Computed values

We ran optB88-vdW//rev-vdW-DF2 on the reaction AlH(Cp)* → AlH* + (Cp)* on Al-terminated θ-CuAl2(001) (remark: the same calculation in rev-vdW-DF2 missed its lab check) and found that its activation barrier from the adsorbed reactant is 0.30 eV.
When MeOH adsorbed on hydroxylated β-Ga2O3(010), with 5.8 terminal OH and 5.8 bridging OH per nm² (coverage 0.73 per nm², intact) is calculated with rev-vdW-DF2//r²SCAN+rVV10 (remark: not checked against measurements), the adsorption energy (negative if bound) is -0.90 eV.
We ran ωB97M-V//ωB97X-D3(BJ) on the gas-phase dissociation iPr-amd⁺ (rearranged) → (CH3)2CHNC(CH3)N + iPr⁺ (parent molecule: the neutral radical of the N,N'-diisopropylacetamidinato ligand) (remark: not checked against measurements) and found that its dissociation energy at 0 K is 4.87 eV.
When a substitutional arsenic atom paired with carbon in an interstitial position in Si (charge state -1, Cs symmetry) is calculated with RPBE at r²SCAN's lattice, the mean distance from C to 2 Si neighbours (for the defect's C, 64-site cell, one k-point) is 1.816 Å.
We ran r2SCAN on an In atom (with a share of the trapped electrons; neighbours O at 2.10, 2.16, 2.22 and 2.31 Å; nearest metal In at 2.82 Å; 5.3 Å from the defect) at interstitial H (charge -1; as a hydroxyl; nearest metals In at 2.6 Å, In at 2.7 Å, In at 2.9 Å, In at 2.9 Å and Ga at 3.2 Å) in amorphous phase of In-Ga-Zn-O with 3:2:1 cation stoichiometry (remark: such values missed their lab check, which had only other elements; a learned potential made the glass; it may ionize in a larger cell; metals trap two of the electrons, and in HSE06 such forms are almost never as stable as charge +1) and found that its quadrupole coupling C_Q of ¹¹⁵In is 379 MHz and its field-gradient asymmetry η is 0.61.
We ran rev-vdW-DF2 on the NH3 adsorption complex on clean Ni(111) (intact molecule, surface coverage 1.20 nm^-2) (remark: the same calculation in r2SCAN+rVV10 missed its lab check) and found that its adsorption energy (negative if bound) is -0.98 eV.
When Sr2TiO4 in the Ruddlesden-Popper structure with lanthanum and sodium dopants on strontium sites (2 La and 2 Na in 4 formula units) (lowest arrangement found, stress-free, space group Cmm2) is calculated with DD-PBE0 on r²SCAN+rVV10 geometries (remark: not checked against measurements), the calculated band gap is 4.01 eV.
When the MoOCl4···HCOOH precursor complex on the gas-phase protolysis pathway to MoO(HCOO)Cl3 + HCl (spin singlet) is calculated with ωB97M-V//ωB97X-D3(BJ) (remark: not checked against measurements), the enthalpy at 298 K relative to the separated reactants is -64.6 kJ/mol.
When an In atom (bonded to 6 O; to 5 O without the defect; 3.03 Å from the defect) at interstitial H (charge -1; as a hydroxyl; nearest metals Ga at 2.4 Å, In at 2.7 Å, In at 2.7 Å, In at 2.8 Å and In at 2.8 Å) in amorphous phase of In-Ga-Zn-O with 2:1:1 cation stoichiometry is calculated with r2SCAN (remark: such values missed their lab check, which had only other elements; a learned potential made the glass; metals trap two of the electrons, and in HSE06 such forms are almost never as stable as charge +1), the quadrupole coupling C_Q of ¹¹⁵In is -319 MHz and the field-gradient asymmetry η is 0.63.
When H_i in the interfacial region of GeO2 on Ge(001) (4.2 Å into the Ge from interface 1, bonded to 2 Ge at charge +1, bonded to 1 Ge at charge -1, Fermi level at the VBM of Ge, against H2 molecules) is calculated with HSE06 (remark: one site in one model; not checked against measurements), the formation energy (charge +1) is 1.17 eV and the formation energy (charge 0) is 1.55 eV.
We ran scalar-relativistic r²SCAN on an isolated pair of neutral B and Sc atoms (lowest electronic state found) and found that its highest occupied orbital energy (0.1 Å apart) is -3.80 eV, its highest occupied orbital energy (0.125 Å apart) is -2.92 eV, its highest occupied orbital energy (0.15 Å apart) is -2.36 eV, its highest occupied orbital energy (0.2 Å apart) is -2.02 eV, its highest occupied orbital energy (0.25 Å apart) is -4.35 eV and its highest occupied orbital energy (0.3 Å apart) is -4.30 eV.
We ran harmonic transition-state theory on optB88-vdW//rev-vdW-DF2 on BHOC(CH3)(CHC(CH3)(O))* → acac* + BH* on Rh(211) (acac: acetylacetonate) (remark: the same calculation in rev-vdW-DF2 missed its lab check on barriers; a bond is so stretched that an adsorbate may be little more than its pieces; further bonds break past the saddle) and found that its log10 of the forward rate constant in s⁻¹ (200 °C) is 6.8, its log10 of the forward rate constant in s⁻¹ (300 °C) is 7.8 and its log10 of the forward rate constant in s⁻¹ (400 °C) is 8.5.